bare Ru(0001) slab, reaction [I]* + Hf(NMe2)4 → NMe2* + [I]Hf(NMe2)3* (Hf(NMe2)4 = tetrakis(dimethylamido)hafnium) at a full inhibitor layer of iodoethane (bound by EtI → C2H4* + I* + ½ H2; 2.5 per nm²), less one molecule per cell,, 1.57 nm² of surface per supercell / r2SCAN+rVV10 / Bader partial charge on the reacting Ru atom in the transition-state structure: 0.21 e / Bader partial charge on the reacting I atom in the transition-state structure: -0.26 e / Bader partial charge on the reacting Hf atom in the transition-state structure: 2.24 e / Bader partial charge on the reacting N atom in the transition-state structure: -1.09 e